{"formula": "FePd3Cu", "sg": "Cmcm", "case": "(001) surface, 3.9 Å film", "xc": "HSE06", "density of states within about 0.2 eV of the Fermi level [states/eV per atom]": 0.356, "spin polarisation near the Fermi level [%]": -17.86, "largest spin moment on one atom [μB]": 3.725}
{"formula": "SrMgPdGe2 (100)", "sg": "I-4m2", "case": "film 6.4 angstroms in thickness", "xc": "PBEsol", "remark": "doubtful", "density of states within about 0.2 eV of the Fermi level [states/eV per atom]": 0.554}